First-principles data

ordered NaI0.75Cl0.25 [Pm-3m, no. 221] was studied in GGA-PBE, where its hole conductivity effective mass (directional harmonic mean) equals 0.875 mₑ, its VRH shear modulus G equals 9.36 GPa, its E_VRH equals 23.71 GPa, its ω_max(Γ) of the simulation cell equals 151.8 cm-1, its Poisson's ratio νH in the Hill approximation equals 0.267 and its longitudinal sound speed in the polycrystalline material equals 2.996 km s⁻¹.
Within GGA-PBE, BeMoO4 (beryllium molybdate) [I-4, no. 82] (remark: doubtful) is found to have a hole conductivity effective mass (directional harmonic mean) of 2.016 mₑ.
Within mBJ, B3 aluminum antimonide ([001], [110] shear strain component = +5.4%) is found to have a hole conductivity effective mass (directional harmonic mean) of 0.236 mₑ. Experimentally, unstrained AlSb (F-43m) has a hole mass of 0.4 m_e.
LiBeSb [P4/nmm, no. 129] was studied in DFT-LDA, where its hole conductivity effective mass (directional harmonic mean) equals 0.223 mₑ, its VRH shear modulus G equals 24.53 GPa, its E_VRH equals 62.33 GPa, its c11 equals 130.1 GPa and its c12 equals 7.23 GPa.